First-principles data

Within hybrid DFT (HSE06), a near-interface V_As plus H for Al2O3 on In-terminated InAs(001) (distance into InAs from interface 1: 2.0 Å (upper cation-terminated (001) face of InAs, Al2O3 overlayer)) (remark: one site in one model; a nearby site is lower; a lower state of another sort isn't counted; includes a wider rearrangement of the stack; the defect moves or rebonds away from this site; its depth differs with its charge; not checked against measurements) is found to have an Eb (positive = bound) vs. H_i at 7.0 Å depth in InAs, EF = E_CBM of InAs of 0.06 eV.